Calculated properties

[DFT (r2SCAN)] CdZnSeTe [No. 160], (11-20) surface plane, thickness t = 4.3 Å: ionization energy = 5.81 eV
[SevenNet-l3i5 (machine-learned potential)] Ga2AlPAs2 [No. 6], neutral point defect As(P) (next to 3 Al and 1 Ga), 24-site supercell, all Δμ = 0 relative to the elemental phases: defect formation energy = 0.26 eV